First-principles data

crystal  space group  theory  result
La4Ag3Sn  I4/mmm  r2SCAN  interband imaginary permittivity ε″ at 3 eV 11; interband imaginary permittivity ε″ at 5 eV 7.6
ScHfSn  P4/nmm  r2SCAN  D(E_F) with spin-orbit interaction 0.51 per eV per atom
HfIr₃Zn₂  Cmmm  r2SCAN  Hf 5d orbital occupancy per atom 3.1; centre of gravity of the occupied Hf 5d states with respect to the Fermi energy -3.41 eV; Ir 5d orbital occupancy per atom 8.2; centre of gravity of the occupied Ir 5d states with respect to the Fermi energy -2.77 eV; Zn 3d orbital occupancy per atom 10; centre of gravity of the occupied Zn 3d states with respect to the Fermi energy -7.05 eV
Ir6Zn5Ga  Immm  r2SCAN  atomic volume 14 Å3/atom